Calculated properties

According to B2GP-PLYP-D3(BJ)//ωB97X-D3(BJ), the gas-phase dissociation GaH(NMe3) → Ga(NMe3) + H (remark: not checked against measurements) has a bond dissociation energy (BDE) at 0 K of 2.81 eV.
At the CCSD(T)//ωB97X-D3(BJ) level, the gas-phase dissociation B(O)Me → BO + CH3 (remark: not checked against measurements) shows a bond dissociation energy (BDE) at 0 K of 4.82 eV.
At the ωB97M-V//ωB97X-D3(BJ) level, the gas-phase dissociation Sr(allyl)2 → Sr(allyl) + allyl (remark: not checked against measurements) shows a bond dissociation energy (BDE) at 0 K of 2.50 eV.
At the PBE0-D3(BJ)//ωB97X-D3(BJ) level, the reaction SiH(CF3)(g) → SiH(g) + CF3(g) (remark: not checked against measurements) shows a bond dissociation energy (BDE) at 0 K of 2.84 eV.
At the B2GP-PLYP-D3(BJ)//ωB97X-D3(BJ) level, the removal of one oxygen atom from an isolated MoO(NH2)2 molecule to leave Mo(NH2)2 (remark: not checked against measurements; a ground state's spin is unsure) shows a bond dissociation energy (BDE) at 0 K of 6.81 eV.
According to ωB97M-V//ωB97X-D3(BJ), the removal of one fluorine atom from an isolated IrH2F2 molecule to leave IrH2F (remark: not checked against measurements) has a bond dissociation energy (BDE) at 0 K of 4.13 eV.
According to B2GP-PLYP-D3(BJ)//ωB97X-D3(BJ), the reaction P(SiH3)(g) → P(g) + SiH3(g) (remark: not checked against measurements) has a bond dissociation energy (BDE) at 0 K of 2.59 eV.
According to ωB97M-V//ωB97X-D3(BJ), the gas-phase dissociation Hf(NMe2)2(OMe) → Hf(NMe2)2 + OCH3 (remark: not checked against measurements) has a bond dissociation energy (BDE) at 0 K of 4.83 eV.
At the B2GP-PLYP-D3(BJ)//ωB97X-D3(BJ) level, the gas-phase dissociation InCl3(NH3) → InCl3 + NH3 (remark: not checked against measurements) shows a bond dissociation energy (BDE) at 0 K of 1.25 eV.
According to B2GP-PLYP-D3(BJ)//ωB97X-D3(BJ), the gas-phase dissociation C7F8 → C7F7 (SMILES F[C](F)c1c(F)c(F)c(F)c(F)c1F) + F (parent molecule: octafluorotoluene) (remark: not checked against measurements; spin-contaminated) has a bond dissociation energy (BDE) at 0 K of 5.12 eV.
At the r2SCAN-D4//ωB97X-D3(BJ) level, the gas-phase dissociation TiCl2(NEtMe) → TiCl2 + NEtMe (remark: not checked against measurements) shows a bond dissociation energy (BDE) at 0 K of 3.47 eV.
At the CCSD(T)//ωB97X-D3(BJ) level, the gas-phase dissociation Si(OH)2(OEt) → Si(OH)2 + OEt (remark: not checked against measurements; a structure keeps a stray imaginary mode) shows a bond dissociation energy (BDE) at 0 K of 2.86 eV.
At the CCSD(T)//ωB97X-D3(BJ) level, the reaction VO2(OH)(g) → VO2(g) + OH(g) (remark: not checked against measurements; some of this molecule's thresholds have a large triples correction) shows a bond dissociation energy (BDE) at 0 K of 4.89 eV.
According to r2SCAN-D4//ωB97X-D3(BJ), the reaction RuBr2(CO)4(g) → RuBr2(CO)3(g) + CO(g) (remark: not checked against measurements) has a bond dissociation energy (BDE) at 0 K of 1.24 eV.
According to ωB97M-V//ωB97X-D3(BJ), the gas-phase dissociation CoCl2(py) → CoCl(py) + Cl (py: pyridine) (remark: not checked against measurements) has a bond dissociation energy (BDE) at 0 K of 3.77 eV.
According to CCSD(T)//ωB97X-D3(BJ), the gas-phase dissociation GaH2(NEt2) → GaH2 + NEt2 (remark: not checked against measurements) has a bond dissociation energy (BDE) at 0 K of 3.54 eV.
According to CCSD(T)//ωB97X-D3(BJ), the reaction V(SH)3(g) → V(SH)2(g) + SH(g) (remark: not checked against measurements; some of this molecule's thresholds have a large triples correction) has a bond dissociation energy (BDE) at 0 K of 2.97 eV.
At the CCSD(T)//ωB97X-D3(BJ) level, the gas-phase dissociation EtPO3H2 → CH3CHP(O)(OH)2 + H (parent molecule: ethylphosphonic acid) (remark: not checked against measurements) shows a bond dissociation energy (BDE) at 0 K of 4.23 eV.
According to B2GP-PLYP-D3(BJ)//ωB97X-D3(BJ), the gas-phase dissociation AuH → Au + H (remark: not checked against measurements) has a bond dissociation energy (BDE) at 0 K of 2.95 eV.
According to ωB97M-V//ωB97X-D3(BJ), the reaction GeH3(SH)(g) → GeH3(g) + SH(g) (remark: not checked against measurements) has a bond dissociation energy (BDE) at 0 K of 3.28 eV.
According to CCSD(T)//ωB97X-D3(BJ), the gas-phase dissociation MnO3 → MnO2 + O (remark: not checked against measurements; some of this molecule's thresholds have a large triples correction; spin-contaminated) has a bond dissociation energy (BDE) at 0 K of 4.12 eV.
According to ωB97M-V//ωB97X-D3(BJ), the gas-phase dissociation PCl2(NCO) → PCl2 + NCO (remark: not checked against measurements) has a bond dissociation energy (BDE) at 0 K of 3.59 eV.
At the r2SCAN-D4//ωB97X-D3(BJ) level, the gas-phase dissociation AlH2(vinyl) → AlH2 + C2H3 (remark: not checked against measurements) shows a bond dissociation energy (BDE) at 0 K of 3.59 eV.
According to CCSD(T)//ωB97X-D3(BJ), the gas-phase dissociation O2CH → CO2 + H (parent molecule: the neutral radical of the formato ligand) (remark: not checked against measurements) has a bond dissociation energy (BDE) at 0 K of -0.63 eV.